A vanadium-for-tantalum substitution in trirutile-type NiTa$_{2}$O$_{6}$ (on 1 of 8 sublattice sites) was studied in PBEsol, where its substitution energy equals 2.18 eV. Within HSE12, the LiAuH$_{2}$(11$\bar{2}$0) surface (R$\bar{3}$m) (film 14.1 angstroms in thickness) (remark: doubtful: the k-points may have missed a band edge, or a crossing of bands) is found to have a theoretical electronic band gap of 1.77 eV. Within r2SCAN+rVV10, a neutral tantalum monovacancy (next to 3 Al, 3 Fe, 9 Mn and 1 Ta) in Ta$_{3}$Mn$_{7}$FeAl (P3m1) (vs. pure elements, 36 atoms/cell) (remark: doubtful: it includes the strain energy of another functional's geometry) is found to have a formation enthalpy of 4.64 eV. the Zr$_{8}$N$_{2}$O(010) surface (C2/m) (film 11.5 angstroms in thickness) was studied in r2SCAN+rVV10, where its mean density of states in a window of roughly ±0.2 eV centred on E$_{F}$ equals 0.712 states/eV per atom. Within WC, the TaSi(001) surface (P2$_{1}$3) (film 10.0 angstroms in thickness) (remark: doubtful: it includes the strain energy of another functional's geometry) is found to have a specific surface energy of 2.41 J/m². A neutral oxygen monovacancy (site 2 of 4) in MgZn$_{7}$O$_{8}$ (C2/m) (48-atom simulation cell) was studied in HSE06, where its average outward relaxation of the first-neighbor shell around the defect equals -0.052 Å and its largest host-atom relaxation distance equals 0.189 Å. Within PET-OMAD-S+D3(BJ) (machine-learned potential), the NaLiBe$_{2}$As$_{2}$(11$\bar{2}$0) surface (P$\bar{3}$m1) (film 3.8 angstroms in thickness) is found to have a specific surface energy of 0.84 J/m². Within r2SCAN, Te substituting for Ag (site 1 of 2) in Ag3PSe4 (Pmn21) (1 in 12) is found to have a substitution energy of 1.15 eV. Within r2SCAN+rVV10, a gold-for-platinum substitution (12-fold site) in Ti$_{5}$Pt$_{3}$ (P$\bar{4}$m2) (on 1 of 12 sublattice sites) is found to have a substitution energy of 1.29 eV. Within HSE06, the (110) surface of Ti3Pt5 (P4/mmm) (9.3 Å film) is found to have a mean density of states in a window of roughly ±0.2 eV centred on E$_{F}$ of 0.494 states/eV per atom. Within r2SCAN, a rhenium-for-silicon substitution (next to 6 Co and 3 Ti) in TiCoSi (P31m) (on 1 of 9 sublattice sites) is found to have a substitution energy of 2.94 eV. Within mBEEF, the CoPS(010) surface (Pmn2$_{1}$) (film 13.1 angstroms in thickness) is found to have a work function of 5.36 eV.